Simulation summary

crystal & symmetry & system & method & remark & result & measured \\
\hline
Cr$_{5}$B$_{3}$(110) slab & I4/mcm & half a plane of Cr termination above B & r²SCAN & - & work function 4.44 eV & Cr5B3 (I4/mcm): work function 2.72 eV (extrapolated to 0 K from linear high-temperature dependence) \\
BaNi$_{4}$O$_{8}$(01$\bar{1}$5) slab & R$\bar{3}$m & 2 O termination above 2 Ni & r²SCAN & - & work function 5.83 eV & - \\
(001) stannite-type CZGeS surface & - & terminated by half a layer of Cu over 2 S & r²SCAN & - & tensile surface stress averaged over directions -0.2 N/m & - \\
tetragonal YC2 & I4/mmm & dilute O solute on C's site & r²SCAN & with a chemical potential of 0.0 eV for the replaced atom & heat of solution from its element -2.39 eV & - \\